Computed values

Formula, System, Method, Remark, Result
bare InP(110) surface, "Si atom (in Cl3Si; bonded to 3 Cl, and to In of the surface) of the adsorbed product of the step Si2Cl6 → SiCl3* + SiCl3* (SiCl3 = trichlorosilyl), areal coverage of 0.68 per square nanometer", r2SCAN+rVV10, the product may have lower forms, shortest bond length Si-Cl 2.05 Å; longest bond length Si-Cl 2.14 Å; bond length Si-In (to the surface) 2.62 Å; height above the adsorbate-free surface's top heavy atom 2.0 Å
"uncovered (100) face of Si0.5Ge0.5, reconstructed into asymmetric dimers with primitive (2×2) periodicity", "Si atom (bonded to 3 Cl and Si) of intact adsorbed Si2Cl6, areal coverage of 0.82 per square nanometer", r2SCAN+rVV10, "one random arrangement of the alloy; at best metastable, as a reacted form is lower", shortest bond length Si-Cl 2.05 Å; longest bond length Si-Cl 2.34 Å; bond length Si-Si 2.47 Å; height above the adsorbate-free surface's top heavy atom 2.5 Å